Simulation summary

monoclinic Zn2YLaCs2Te6 [C2/m]
functional: GGA-PBE
mean interatomic distance between lanthanum and its 6 nearest neighbouring atoms: 3.224 angstrom
mean interatomic distance between yttrium and its 6 nearest neighbouring atoms: 3.108 angstrom